DFT results

| Crystal | Space group | Functional | Result |
|---|---|---|---|
| tetragonal TiCuAl2 | P4/mmm | DFT-HSE06 | near-Fermi-level density of states (DOS, window half-width ≈ 0.2 eV) 0.300 states/eV per atom; average electron speed at the Fermi level 6.904 10⁵ m/s |
| cubic ScZrIr2 | Fm-3m | DFT-r2SCAN | near-Fermi-level density of states (DOS, window half-width ≈ 0.2 eV) 0.765 states/eV per atom; average electron speed at the Fermi level 4.993 10⁵ m/s; free-carrier plasma energy averaged over all directions 6.003 eV; (ρλ)_avg over directions 8.194 10⁻¹⁶ Ω m² |